Calculated properties

| Compound | System | Method | Remark | Result |
|---|---|---|---|---|
| surface step TiI4* + AlH2* → AlH2I* + TiI3* on the aluminum-terminated (110) face of Al3Ti | - | RPBE//rev-vdW-DF2 | this method puts whole depositions too far uphill | reaction energy with each species adsorbed separately -0.40 eV |
| the L12 Al3Sc(111) / 7 atomic planes of Ti-terminated rock-salt TiN(111) / L12 Al3Sc(111) junction | listed from the bottom up, matched at 1:4:1 surface cells, strained by up to 2.3%, close-packed rows parallel, the two leads aligned | RPBE | the same calculation in r2SCAN missed its lab check; an idealized interface | work of adhesion at the upper TiN/Al3Sc interface 3.39 J m-2 |
| CuAu-I GaAlAs2 | titanium in an interstitial position (Ti_{i}), ordered alloy, under the most favorable growth conditions for the defect, Δμ_Ti = -1.32 eV relative to the elemental phase | r²SCAN with HSE06 band edges | a lower state may be missing; an unsure finite-size correction; not checked against measurements | energy of formation for net charge +4 with the electron chemical potential at the VBM 1.33 eV; energy of formation for net charge +3 with the electron chemical potential at the VBM 1.38 eV |
| a-In–Ga–Zn–O with cation ratio In:Ga:Zn = 4:1:1 | O atom (bonded to 3 In and 1 Zn; 3.09 Å from the defect) at an O vacancy (charge +2; the missing O was bonded to 3 In and 1 Zn; nearest metals In at 2.4 Å, In at 2.6 Å, Zn at 2.6 Å, In at 2.7 Å and In at 3.3 Å) | LAK on r²SCAN geometries | such values missed their lab check; a learned potential made the glass | NQCC C_Q for ¹⁷O 3.94 MHz |
| (110) surface of silicon with every outermost atom terminated by a single hydrogen atom | etch step (*Si)(*SiH)2SiH + HF(g) + H2O(g) → (*Si)(*SiH)2SiF + H2(g) + H2O(g) (HF replacing H, with H2O as the proton's relay), supercell cross-section 1.25 nm² | r²SCAN+rVV10 | - | difference in outward supercell dipole between the transition state and the starting surface (TS minus surface) 0.24 e Å; Hirshfeld charge on the reacting Si atom at the transition state 0.13 e; Hirshfeld charge on the reacting F atom at the transition state -0.21 e; Hirshfeld charge on the reacting O atom at the transition state -0.11 e; shift in the out-of-plane dipole per cell relative to the pre-step surface (positive toward vacuum, after reaction and loss of any volatile product) -0.10 e Å |
| clean Si(001)-2×1 having a lone gallium atom in the subsurface position just under the site | reaction Si2H6(g) → Si2H5* + H* (dissociative adsorption) at the two atoms of one dimer (bare Si and bare Si), periodic surface cell, 2.36 nm² | transition-state theory on r²SCAN+rVV10 | this method missed its lab check on barriers | base-10 logarithm of the rate constant (s⁻¹) at 800 °C, with the adsorbed state as the initial state 11.6; base-10 logarithm of the rate constant (s⁻¹) at 1000 °C, with the adsorbed state as the initial state 11.7 |
| Br loss from SiH3Br* to give SiH3* and Br* on the Si-terminated (111) facet of C54-type TiSi2 already carrying 17.6 Si adatoms per nm² | cell cross-section 1.36 nm^2 | harmonic transition-state theory on r²SCAN+rVV10//rev-vdW-DF2 | the same calculation in rev-vdW-DF2 missed its lab check on clean surfaces' barriers; the layer has a lower arrangement that the search missed; the surface itself rearranges; counts from the reactant's rearranged layer; the search may have missed a lower arrangement of the layer | reactive sticking coefficient at 300 °C (log10) -2.6 |
| gas-phase reaction CuCl(NMe3) → CuCl + NMe3 | - | a collision-limit estimate on ωB97M(2)//PBE0-D3(BJ) | not checked against measurements | log₁₀ of the upper-bound high-pressure-limit rate coefficient in s⁻¹ at 200 °C -4.6; log₁₀ of the upper-bound high-pressure-limit rate coefficient in s⁻¹ at 300 °C -0.7; log₁₀ of the upper-bound high-pressure-limit rate coefficient in s⁻¹ at 400 °C 2.0 |
| gas-phase dissociation CH2=CF → CF + CH2 | parent molecule: 1-fluorovinyl radical | CCSD(T)//ωB97X-D3(BJ) | not checked against measurements | bond strength (BDE, 0 K) 5.30 eV |
| reaction iPr-dad* → CH3CH(CH3)NCHCNCH(CH3)CH3* + H* on Co/Si-terminated CoSi(100) | iPr-dad: 1,4-diisopropyl-1,4-diazabutadiene | harmonic transition-state theory on r²SCAN+rVV10//rev-vdW-DF2 | the same calculation in rev-vdW-DF2 missed its lab check on barriers; the energy of spin polarization is rev-vdW-DF2's; the slab's lower magnetic state isn't used | log₁₀ of the forward rate constant kf (s⁻¹) at 200 °C 9.4; log₁₀ of the forward rate constant kf (s⁻¹) at 300 °C 10.2; log₁₀ of the forward rate constant kf (s⁻¹) at 400 °C 10.7 |
| Ge in place of one Rh atom 3.3 Å below the Si-terminated MnP-type RhSi(011) surface | axes b < a < c | r²SCAN+rVV10 on rescaled rev-vdW-DF2 geometries | the same calculation in rev-vdW-DF2 missed its lab check on pure metals; a whole plane shifted sideways, so it may depend on the slab's size; metastable, as a structure with a displaced host atom lies lower | substitution energy E_sub (Ge on the Rh site, elemental solid reference states) 2.96 eV |
| glassy Ga2O3 | O atom (bonded to 3 Ga; 3.09 Å from the defect) at interstitial H (charge +1; as a hydroxyl; nearest metals Ga at 2.4 Å, Ga at 2.5 Å, Ga at 2.8 Å, Ga at 3.3 Å and Ga at 3.3 Å) | r2SCAN meta-GGA | such values missed their lab check; a learned potential made the glass; includes a lasting rearrangement of the glass | NQCC C_Q for ¹⁷O 5.32 MHz; ηQ 0.29 |